First-principles data

| Formula | Space group | Method | Permittivity at 633 nm (ε1) | Permittivity at 633 nm (ε2) |
|---|---|---|---|---|
| BaZnGaAl2 | I4mm, no. 107 | DFT (r2SCAN) | 6.1 | 27 |
| Ni7InGe2 | I4/mmm | DFT (r2SCAN) | -8.1 | 17 |
| AuHg3Br | R-3m, no. 166 | r2SCAN+rVV10 | 5.8 | 9.7 |
| BaPd2Sb2 | I4/mmm, no. 139 | r2SCAN+rVV10 | 0.48 | 10 |
| Cu3Au4 | C2/m, no. 12 | DFT (r2SCAN) | -11 | 8.3 |
| Ba2NiSi3 | P-62m, no. 189 | DFT (r2SCAN) | 4.2 | 8.4 |
| La12AgAl3 | P4/mmm, no. 123 | DFT (r2SCAN) | -15 | 28 |
| Sr2Ga3Al5 | P-4m2, no. 115 | DFT (r2SCAN) | 7.4 | 33 |
| Ti2Co3In | P4/mmm, no. 123 | DFT (r2SCAN) | 17 | 27 |
| Pd7InAs2Te2 | I4/mmm | DFT (r2SCAN) | -13 | 23 |
| Ca2Cu2Si3 | Cmcm, no. 63 | DFT (r2SCAN) | 8.3 | 11 |
| U2ScB6C3 | P6/mmm, no. 191 | DFT (r2SCAN) | 2.6 | 16 |